compound	space group	system	experiment	method	remark	result
Br8HfTh	C2	-	-	r²SCAN+rVV10	-	net spin moment 0.00 μB per atom
TaTc4Ti4	I4mm	-	-	r²SCAN+rVV10	-	mean atomic volume 15.1 A^3/atom
ClTl	P-6m2	-	ClTl (Pm-3m): band gap 3.22 eV (indirect)	HSE06	-	calculated energy band gap 3.11 eV
CuVO3	Cmcm	-	-	r²SCAN+U	-	E_f -1.75 eV/atom
CoGe2Ta6	P-62m	-	-	PBE	-	ρ_calc 14.28 g/cm3; E_hull (compound itself excluded from the hull) 2 meV per atom; cohesive energy 7.12 eV/atom; DOS(EF) 0.46 per eV per atom
F6MnNaNi	P1	-	-	r²SCAN+U	-	maximum atomic magnetic moment μ_max 3.33 Bohr magnetons; net magnetization 0.00 T; energy of the lowest non-ferromagnetic order relative to the ferromagnetic state -24 meV per magnetic atom
beta-MnO2	-	-	band gap 0.26 eV (β)	HSE06	-	calculated direct band gap 2.15 eV
CsP2	R-3m	NSP calculation	-	r2SCAN	-	mean atomic volume 33.9 A^3/atom
CrF8Sb	C2/c	-	-	r²SCAN+U+rVV10	-	mean atomic volume 16.6 A^3/atom
BHf2Se MAX phase	-	-	-	PBE	-	bulk modulus K 138 GPa
CaAl2O(BO3)2	R32	-	-	HSE06	-	E_f -2.96 eV/atom
LaO6TaTi	C2	-	-	r²SCAN with spin-orbit coupling	-	VB-edge spin splitting Δv from r2SCAN 19 meV; conduction-band-edge spin splitting calculated with r²SCAN 8 meV; αR (CBM, r2SCAN) 0.07 eV Å; single-axis share of the spin texture at the conduction band minimum in r²SCAN 100 %; overall uniaxial spin fraction at the conduction band minimum in r²SCAN 81 %
MnO6Sm2Tc	P21/c	-	-	HSE06	4f levels left out	calculated direct band gap 2.57 eV
LiAuF6	R-3	-	-	HSE06	-	calculated direct band gap 4.31 eV; calculated band-gap energy (incl. SOC) 4.28 eV
Ge3As2Te3	R3m	-	-	r²SCAN+D4	-	ρ_calc 5.95 g/cm3; DOS(EF) 0.031 per eV per atom
BiCs2F6K	Fm-3m	-	-	r²SCAN+rVV10	-	net spin moment 0.00 μB per atom